Calculated properties

| Compound | Space group | Case | Theory | Remark | ΔHf [eV per atom] | experiment |
|---|---|---|---|---|---|---|
| rock-salt YS | - | - | DFT-PBEsol | - | -2.17 | - |
| SnTi₂CGe₂ | P3m1 | - | rev-vdW-DF2 | - | 0.16 | - |
| Y2PbSnO6 | R-3 | - | DFT-PBEsol | - | -2.50 | - |
| Al₂AsP | P3m1 | ordered P3m1 structure with 33% unlike-atom pairs | PBE+D3(BJ) | doubtful: it includes the strain energy of another functional's geometry | -0.50 | - |
| InGa₄As₄Sb | R3m | - | MACE-MPA-0 (machine-learned potential) | - | -0.26 | - |
| Sc₄YBN₆ | P3m1 | - | DFT-r2SCAN | - | -1.47 | - |
| TbNi₉In₂ | P4/mbm | - | DFT-PBE | - | -0.22 | - |
| Sn₃SiO₈ | Cmmm | - | MACE-MPA-0+D3(BJ) (machine-learned potential) | - | -2.11 | - |
| RuCoAl₂ | P4/mmm | - | DFT (LDA) | - | -0.66 | - |
| SnPBr | P3m1 | - | PBE+D3(BJ) | - | -0.27 | - |
| BiSbS₃ | Cm | - | PET-MAD-S 1.6 (machine-learned potential) | doubtful: it includes the strain energy of another functional's geometry | -0.31 | - |
| HfO2 | P42/nmc | - | SevenNet-l3i5 (machine-learned potential) | - | -3.50 | HfO2 (phase not stated): formation enthalpy = -1113 kJ/mol (298 K) |
| LaAlGe | P-6m2 | - | PET-OMat-S (machine-learned potential) | - | -0.71 | - |
| HfN | P63/mmc | - | PET-MAD-S 1.6 (machine-learned potential) | - | -1.90 | HfN (Fm-3m): formation enthalpy = -369.2 kJ/mol (298.15 K) |
| MgGeO₂ | C2/m | - | DFT-PBE | - | -1.88 | - |
| SnSi2Ge3 | P3m1 | - | DFT-PBEsol | - | 0.08 | - |